DFT results

DFT (r2SCAN) run on ZrMoMn (112) surface (Cmcm) finished: vacuum work function = 3.66 eV
DFT (r2SCAN) run on HfWRe (Imma), (121) surface finished: vacuum work function = 4.32 eV
DFT (r2SCAN) run on Li3Ba2MgSb4 (112) surface (P-4m2) finished: vacuum work function = 3.54 eV
DFT (r2SCAN) run on SrRhSi2 (102) surface (P21/m) finished: vacuum work function = 3.36 eV
DFT (r2SCAN) run on Zr5NiSb9 (131) surface (P4/n), non-spin-polarized finished: vacuum work function = 4.43 eV
DFT (r2SCAN) run on Nb2IrAl3 (P63/mmc), (10-10) surface finished: vacuum work function = 3.93 eV
DFT (r2SCAN) run on CuAu (011) surface (Imma) finished: vacuum work function = 4.79 eV
DFT (r2SCAN) run on CrB-type VB (131) surface finished: vacuum work function = 3.79 eV
DFT (r2SCAN) run on Ti2Be2Ga (Cmmm), (061) surface finished: vacuum work function = 4.25 eV
DFT (r2SCAN) run on YNi4Ge2 (211) surface (P42/mnm), non-spin-polarized finished: vacuum work function = 4.19 eV
r²SCAN+rVV10 run on Nb3Rh (210) surface (Pm-3n) finished: vacuum work function = 4.14 eV
DFT-PBEsol run on Zr6AlTe2 (10-10) surface (P-62m) finished: vacuum work function = 3.63 eV
DFT (r2SCAN) run on Hf5Sn2 (10-17) surface (R-3m) finished: vacuum work function = 4.09 eV
r²SCAN+rVV10 run on CaMgTl (100) surface (Pnma) finished: vacuum work function = 2.78 eV
r²SCAN+rVV10 run on YGa2 (11-20) surface (P6/mmm) finished: vacuum work function = 4.34 eV
DFT (r2SCAN) run on ThFe2Co3 (131) surface (Cmmm) finished: vacuum work function = 3.64 eV